tungsten carbide (space group P6̄m2), one Br atom captured by the C monovacancy, Br next to 6 W and 8 C | r²SCAN | shortest Br-W distance: 2.36 Å | shortest Br-C distance: 2.85 Å | distance of Br from the nearest ideal C site (a vacated one): 0.00 Å
MoSi2 (space group I4/mmm), Fe migration by the interstitial mechanism | RPBE on r2SCAN geometries (remark: not checked against measurements) | migration barrier (within the (001) plane): 2.50 eV | migration barrier (in all three dimensions): 2.57 eV
bixbyite indium oxide (space group Ia3̄), substitutional N on the O site paired with substitutional Ti on the In site (NO–TiIn), charge 0, on the In site with 6 O at 2.13 to 2.23 Å, atom: Ti with 1 N at 1.86 Å and 5 O at 2.00 to 2.32 Å, part of the defect | PBEsol ΔSCF on r2SCAN geometries (remark: such values missed their lab check, which had only other elements) | core-level Ti 2p binding-energy shift (relative to Ti on In's site at charge +1): -1.06 eV
solid Mn(C5H5)(C3F4)(CO)2 (C3F4 has SMILES FC(F)=C=C(F)F), molecular crystal, space group P-1, 2 formula units per primitive cell | rev-vdW-DF2 (remark: this method missed its lab check on differences between like compounds; melting and decomposition are ignored; this method overstates metal-organics' vapor pressures, on average over tenfold; this functional's sublimation energies depend on the pseudopotentials) | log10 of the vapor pressure in Pa (0 °C): -0.7 | log10 of the vapor pressure in Pa (25 °C): 0.7 | log10 of the vapor pressure in Pa (50 °C): 2.0 | log10 of the vapor pressure in Pa (100 °C): 3.9 | sublimation temperature at a vapor pressure of 1 Torr: 327 K
Si(100)-(2×1), with one F on each dimer atom, C atom (bonded to 3 H and N; C-N 1.45 Å; one of 4 alike) of intact adsorbed ZrCp(NMe2)3, coverage 0.85 per nm² | HSE06 ΔSCF on r2SCAN+rVV10 geometries (remark: its lab check passed, but had no case like this; at best metastable, as a reacted form is lower) | core-level C 1s binding energy (from the vacuum level of the adsorbate-free surface, calibrated to one measured line): 291.46 eV
S replacing O near the interface of amorphous HfO₂ on a single MoS₂ layer, 0.9 Å into the amorphous HfO2 from interface 2, at a site bonded to 3 Hf | HSE06+D3(BJ) (remark: one site in one model) | net spin moment (charge state +3): 1 μB | length of the S atom's shortest bond, to O (charge state +3): 1.610 Å | intrinsic atomic orbital (IAO) charge of the S atom (charge state +3): 0.33 e | largest Hirshfeld spin of one atom, on S (charge state +3): 0.54 μB
zinc-blende gallium antimonide (space group F4̄3m), substitutional Si on the Sb site (SiSb), charge -1 | r²SCAN | Bader charge of Ga (mean over 4 atoms 2.4 Å from the defect's centre): 0.27 e | Bader charge of Sb (mean over 12 atoms 4.3 Å from the defect's centre): -0.32 e
N₂H₄ on Ru(101̄5) with preadsorbed ethylbenzene (1.8 molecules/nm²), 1.69 nm² cell, PhEt: ethylbenzene | rev-vdW-DF2 (remark: this method missed its lab check on clean surfaces; the clean surface's cell may differ in width) | change in adsorption energy from the clean surface (positive if weaker): 0.61 eV
wurtzite AlN co-doped with Mg (8.33% of cation sites) and Si (8.33% of cation sites), (0001) film at -3% biaxial strain, one quasi-random Al40Mg4Si4N48 cell, lowest unconstrained path found for polarization reversal in 48 formula units | r2SCAN+rVV10 | volume per cation site (at the transition state): 20.38 Å³ | c/a ratio (at the transition state): 1.716 | calculated band gap (at the transition state): 3.99 eV
titanium nitride (space group Fm3̄m), cleavage along a (100) plane decorated with H interstitials, 2.79 H per nm² or 1 per 4 primitive cells of the plane, neutral cell, cut between atomic planes 2.12 Å apart, with Ti and N outermost on both sides | RPBE on rescaled r2SCAN geometries (remark: not checked against measurements) | change in the rigid work of separation per H atom (from the pure crystal's): -0.92 eV | peak traction (in rigid separation, estimated at r2SCAN's peak opening): 22.9 GPa | relative change in the peak traction (from the pure crystal's, estimated at r2SCAN's peak opening): -15.0 %
surface reaction H₂O(ads) → OH(ads) + H(ads) on Cp-covered Rh(211) (1.7 Cp nm⁻²), 1.78 nm² cell | r2SCAN+rVV10//rev-vdW-DF2 (remark: not checked against measurements; the search may have missed a lower arrangement of the layer; the slab's lower magnetic state isn't used) | reaction energy (each species adsorbed separately): -0.61 eV
Zn_Al point defect close to the interface of amorphous Al₂O₃ on amorphous InGa₃Zn₂O₈, 0.2 Å into the amorphous InGa3Zn2O8 from interface 1, at a site bonded to 5 O | HSE06 (remark: one site in one model; this method missed its lab check) | isotropic O-17 hyperfine coupling of the atom with the most spin (charge state 0): -76.7 MHz
alpha-quartz SiO2 (space group P3221), Hg on Si's site, charge +1, spin 3/2, about C1 symmetry, nucleus: O with 2 Si at 1.60 to 1.62 Å, 2.54 Å from the atom with the most spin | r2SCAN on HSE06 geometries (remark: a lower, rearranged state exists; the ground state is unsure) | quadrupole coupling eQVzz/h of ¹⁷O: -4.93 MHz | net spin on the atom (in its Voronoi cell): 0.044 electrons
6-layer MoS₂ slab with layer sequence AbA, CaC, BcB, CaC, AbA, BcB, listed from the bottom, sites lettered from the bottom, anions in capitals | rev-vdW-DF2 (remark: not checked against measurements; this method probably binds layers somewhat too strongly) | interlayer binding energy (per interface): 22.66 meV/Å²
o-hafnium oxide (space group Pca2₁), substitutional Zr on the Hf site paired with substitutional Zr on the Hf site (ZrHf–ZrHf), charge -1, spin 1/2, about C1 symmetry, nucleus: Zr with 7 O at 2.08 to 2.40 Å, part of the defect, 3.23 Å from the atom with the most spin | HSE06 (remark: not checked against measurements; the electron may be partly the host's own) | quadrupole coupling eQVzz/h of ⁹¹Zr: -16.1 MHz | field-gradient asymmetry η: 0.78
a-SiO₂/a-InGaZnO₄ stack, O atom (bonded to 2 O at 1.40 to 1.41 Å with an angle of 107°; bonded to the added O; 6.2 Å into the amorphous InGaZnO4 from the other interface) at interstitial O (charge +2; 6.2 Å into the amorphous InGaZnO4 from the interface) in a stack | HSE06 (remark: one small model of the interface; includes a wider rearrangement of the stack; an unsure alignment; atoms move off their sites) | intrinsic-atomic-orbital (IAO) charge of O (ground state): -0.07 e